Calculated properties

crystal & symmetry & case & theory & computed band gap [eV] \\
\hline
ordered In$_{0.5}$Ga$_{2.5}$BSb$_{4}$ & R3m & -2% uniaxial deformation along [11$\bar{2}$0] & HISS & 0.00 \\